Crystal; Space group; Method; E_form [eV/atom]
Fe2Co5Pd5; #12; PET-OMat-S (machine-learned potential); 0.0